DFT results

formula; space group; system; method; remark; work function Φ [eV]
NiAuSn2; Pmmn; (100) surface, 3.8 Å film; PBEsol; -; 4.53
L21 Zr2TiAl; -; (110) facet, 4.8 Å film; TM; doubtful; 3.66
CaPdCd; Pnma; (010) facet, 8.6 Å film; PBEsol; -; 3.50
SnTaVS6; Cm; 2D sheet, 1 layer; LDA; doubtful; 6.00
TaW2SnS8; -; neutral S vacancy (VS) (next to 2 Sn and 1 W) in a sheet, 36-atom cell; HSE12s; doubtful; 5.63
ordered Mg0.5Zn1.5Rh; P2_1/m; (010) facet, 8.1 Å film; HSE06; -; 4.23
TiNbAlN; P-6m2; (11-20) surface, 6.0 Å film; r2SCAN; -; 3.45
V8Mo; I4/mmm; (100) surface, 13.4 Å film; LDA; -; 4.02
Ta3Al2; P4/mbm; (101) facet, 10.8 Å film; vdW-DF3-opt2; -; 4.12
RuIrCo3; Imm2; (010) facet, 5.3 Å film; HSE06; doubtful; 4.55
Nb2VC2; C2/m; (001) surface, 22.1 Å film; optB88-vdW; -; 3.35
Zr3Pt2AuAl3; P-62m; (10-10) facet, 5.9 Å film; HSE06; doubtful; 3.54